Calculated properties

Compound, Symmetry, Method, B0 [GPa]
RbIrS₂, "R-3m, rhombohedral", MACE-MPA-0+D3(BJ) (machine-learned potential), 71
Ta₄W₂Ti₃, "P-3m1, trigonal", GGA-PBEsol, 196
Hf5Ru3, P4/mmm, MACE-MPA-0 (machine-learned potential), 171
In₄Te₃N, "Pm-3m, cubic", GGA-PBEsol, 54
Mg₂Cd₂Zn₂Se₃S₃, "P1, triclinic", SevenNet-l3i5 (machine-learned potential), 51
Zr₃TaN, "Pm-3m, cubic", GGA-PBEsol, 167
Pb₂Ge₂SeSTe₂, "Pm, monoclinic", PET-MAD-S 1.6 (machine-learned potential), 20
La₂Au, "Fm-3m, cubic", HSE, 49
MgLa₃O, "Pm-3m, cubic", HSE, 57
SrAuAs, "P6₃/mmc, hexagonal", r²SCAN, 64
PdTa₂S₄Se₂, "C2/m, monoclinic", rVV10, 45
Na₂PtBr₆ (sodium hexabromoplatinate(IV)), "R-3, rhombohedral", rVV10, 20
Sc₃Co₆Cd₂In, "C2/m, monoclinic", PET-OMat-S (machine-learned potential), 118
NaFe₂IO₆, "R3, rhombohedral", SevenNet-0 (machine-learned potential), 73
ordered Na₀.₇₅Li₀.₂₅Cl, "Imm2, orthorhombic", GGA-PBEsol, 21
LiAlS₂ (lithium aluminum disulfide), "P-4m2, tetragonal", PET-MAD-S 1.6+D3(BJ) (machine-learned potential), 53
MgYPdCu, F-43m, GGA-PBEsol, 87
BaSrCu₂S₂F₂, "P4mm, tetragonal", BEEF-vdW, 56
ZnInAlSe₄, "I-4, tetragonal", LDA, 42
SrPdO₃, "C2/m, monoclinic", GGA-PBEsol, 88
SrZn2GaSi, I4mm, MACE-MPA-0 (machine-learned potential), 54
NaMg₂AlS₄, "I-42m, tetragonal", PET-OMat-S (machine-learned potential), 48
BaSr₃Cd₄In₄, "Pm, monoclinic", GGA-PBEsol, 39
Mg3AlGaS6, R3m, MACE-MPA-0 (machine-learned potential), 57
NbIrSi, "F-43m, cubic", PET-MAD-S 1.6 (machine-learned potential), 191
Ba₄SeS₃I₄, "C2, monoclinic", GGA-PBEsol, 22
Sr2LaNbO6, C2/m, GGA-PBEsol, 131
Ti₂Ni₅Pd, "I4/mmm, tetragonal", PET-OMat-S (machine-learned potential), 190
Hg4Mg3Se2Te5, R3m, GGA-PBEsol, 41
In₄NPAs₂, "P3m1, trigonal", HSE, 70
Ru₂CuZn, "P4mm, tetragonal", GGA-PBEsol, 211
LiAuH₂, "R-3m, rhombohedral", optB88-vdW, 41